DFT results

hydroxyl-terminated wurtzite ZnO(0001) with bridging OH at a surface density of 5.6 nm⁻², surface O atom (bonded to H and Zn; accepting an H bond from O; 0.6 Å above the adsorbate-free surface's top heavy atom) beside the adsorbed product of the step O-H* + ZrCp(NMe2)3 → O-Zr(C5H5)(NMe2)2* + HNMe2, surface coverage 0.92 nm⁻²
functional: r2SCAN ΔSCF on r2SCAN+rVV10 geometries
remark: its lab check passed, but had no case like this; the slab has an unscreened polarization field; the product may have lower forms
O 1s final-state shift vs. the substrate line: 1.10 eV